Calculated properties

- Fe<sub>3</sub>CoPt<sub>2</sub> (P2/m, monoclinic), ε<sub>biax</sub> = -1.2% in the (010) plane: PET-OMat-S (machine-learned potential) total energy per atom referenced to zero strain 3.883 meV/atom, mean in-plane stress (negative in compression) -3.981 GPa